First-principles data

Q: What does GGA-PBE give for CrFeCuGa (P4mm) (P = 4 GPa)?
A: The net magnetic moment μ is 0.00 Bohr magnetons per atom.

Task: estimate the GGA-PBEsol result for CdMnS2 (P3m1) (on the lattice of CdZnS2).
Answer: net magnetic moment μ 1.25 Bohr magnetons per atom

Q: What does GGA-PBE give for ordered Ba0.5Sr0.5MnO3 (P4/mmm) (remark: not the ground state)?
A: The net magnetic moment μ is 0.61 Bohr magnetons per atom.

Q: What does GGA-PBEsol give for Fe2Co4PbSi (R-3m) (under biaxial strain of -1% in the (0001) plane)?
A: The net magnetic moment μ is 1.16 Bohr magnetons per atom.